r2SCAN predicts that a neutral germanium-site vacancy (V_Ge) (site 2 of 6) in triclinic Ge6Si5Sn5 in P1, triclinic (relative to the pure elements, supercell of 32 atoms) (remark: doubtful: a label or description may not fit the structure that was computed) has a formation energy of 1.58 eV. r2SCAN+rVV10 gives a neutral palladium-site vacancy (V_Pd) (site 3 of 5) in tetragonal FeNbPd14 in P4/mmm, tetragonal (32-atom simulation cell) (remark: doubtful) a net spin moment of the cell of 9.364 μB. rev-vdW-DF2 predicts that Sr2Ag3InGa4 in P-4m2 has a density of states within about 0.4 eV of the Fermi level of 0.464 states/eV per atom. LDA predicts that a neutral oxygen-site vacancy (V_O) (site 5 of 8) in triclinic Cd4GeO16Sn5 in P-1, triclinic (relative to the pure elements, supercell of 26 atoms) (remark: doubtful: it includes the strain energy of another functional's geometry) has a formation energy of 3.16 eV. r2SCAN predicts that vanadium aluminum carbide MAX phase has a density of states within about 0.4 eV of the Fermi level of 0.539 states/eV per atom. r2SCAN predicts that a (110)-oriented fluorite-type radium fluoride surface (11.2 Å thick film) has an ionization energy of 6.47 eV. SOGGA gives Pt substituting for Al in wurtzite AlN in P63mc (1 in 36) (remark: doubtful: it includes the strain energy of another functional's geometry) a substitution energy of 7.48 eV. PBEsol predicts that stishovite (SiO2) in P42/mnm has a hole mass (harmonic mean over directions) of 1.223 m_e. SOGGA predicts that a (110)-oriented tetragonal CuIn4Pd5 surface in P4/mmm, tetragonal (6.8 Å thick film) has a work function of 4.56 eV. r2SCAN+SOC predicts that a (110)-oriented tetragonal AgAlLaY surface in P4mm, tetragonal (7.6 Å thick film) has a density of states within about 0.2 eV of the Fermi level of 0.866 states/eV per atom. PBEsol predicts that orthorhombic Al4CuNiRuW in Fmm2, orthorhombic has a formation energy of -0.36 eV per atom. LDA gives orthorhombic Ge3SSe2 in Amm2, orthorhombic a computed band gap of 0.00 eV. r2SCAN predicts that the (100) surface of BaAuIn2Si in I4mm (4.6 Å film) has a surface energy of 0.69 J/m². PBEsol gives Zr4AsSe3S2 in C2/m a formation energy of -1.42 eV per atom. Stillinger-Weber (force field) gives monoclinic CdS2Te3Zn4 in Cm, monoclinic a shear modulus (Hill average) of 29.90 GPa, a Young's modulus (Hill average) of 79.03 GPa, a Poisson's ratio (Hill average) of 0.322, a longitudinal speed of sound in a polycrystal of 4.637 km/s, a transverse speed of sound in a polycrystal of 2.378 km/s and an elastic Debye temperature of 268.4 K. PBEsol predicts that monoclinic I2KTl in C2/m, monoclinic (remark: doubtful: it relaxed to a cell whose proportions differ from the given one's by over 8%) has an electron effective mass of 0.39 electron masses. LDA predicts that hexagonal Se5TeZr6 in P-62m, hexagonal (remark: doubtful: it includes the strain energy of another functional's geometry) has an energy of mixing from ZrTe and ZrSe in the P63/mmc structure of 24.42 meV/atom. vdW-DF predicts that a (010)-oriented monoclinic CFe2Sc2Sn2 surface in C2/m, monoclinic (5.1 Å thick film) has a computed band gap of 0.00 eV. r2SCAN predicts that a silver-on-copper substitution (Ag_Cu) in wurtzite-stannite Cu2MgS4Si (1 of 8 replaced) has a lattice constant a of 7.563 Å, a lattice constant b of 6.463 Å, a lattice constant c of 6.214 Å, a mean distance from the doped site to its 4 nearest neighbours of 2.501 Å and a change in volume per atom of 1.884 %. PBEsol predicts that a (100)-oriented tetragonal AgPt2Zn2 surface in P4/mbm, tetragonal (3.7 Å thick film) has a computed band gap of 0.00 eV. PET-OMat-S+D3(BJ) (machine-learned potential) gives monoclinic GaIn3Se2Te2 in Pm, monoclinic a bulk modulus of 25 GPa. HSE06 predicts that the (100) surface of FrLiMgTe2 in I-4m2 (13.9 Å film) has an electron affinity of 2.56 eV. HSE06 gives the (001) surface of Mg4In3Ga2 in C2/m (8.9 Å film) a computed band gap of 0.00 eV. PBEsol predicts that monoclinic Al2GaLi3O6 in Cm, monoclinic has a bulk modulus of 88 GPa. PBEsol predicts that a chlorine-on-selenium substitution (Cl_Se) (next to 1 Hg and 3 Mg) in orthorhombic HgMgSe2 in Pmn21, orthorhombic (1 of 16 replaced) has a substitution energy of -0.22 eV. rVV10 predicts that a neutral selenium-site vacancy (V_Se) (site 7 of 8) in triclinic MoNb2Se8W in P1, triclinic (24-atom simulation cell) has a density of states within about 0.4 eV of the Fermi level of 0.449 states/eV per atom. PET-OMat-S+D3(BJ) (machine-learned potential) predicts that rhombohedral BiSbSeTe2 in R3m, rhombohedral has a shear modulus (Hill average) of 18.18 GPa, a Young's modulus (Hill average) of 46.51 GPa, an elastic constant C11 of 68.09 GPa, an elastic constant C12 of 21.72 GPa, an elastic constant C13 of 27.18 GPa and an elastic constant C33 of 38.16 GPa. PBEsol gives a (101)-oriented tetragonal Ca4InSb surface in P4/mmm, tetragonal (17.2 Å thick film) a work function of 2.45 eV. r2SCAN predicts that orthorhombic B4La2Mn2Rh3 in Fmmm, orthorhombic has a formation energy of -0.58 eV per atom. HSE06 predicts that the (010) surface of Ge3SSeTe in Cm (5.9 Å film) has a computed smallest direct gap of 1.103 eV. HSE06 predicts that a germanium-on-indium substitution (Ge_In) (11-fold site) in monoclinic In2Pd in C2/m, monoclinic (1 of 24 replaced) has a density of states within about 0.4 eV of the Fermi level of 0.313 states/eV per atom. HSE06 gives a (11-20)-oriented trigonal As2AuLaZn surface in P3m1, trigonal (4.3 Å thick film) a computed band gap of 1.61 eV.